Simulation summary

At the rev-vdW-DF2 level, Ta8MnMo (P-1) (at 7.5 GPa) shows a near-Fermi-level density of states (DOS, window half-width ≈ 0.2 eV) of 0.879 states/eV per atom.
According to PET-OMAD-S (machine-learned potential), trigonal Sb2 Se6 Sn3 (P-31m) has a bulk modulus B of 42 GPa.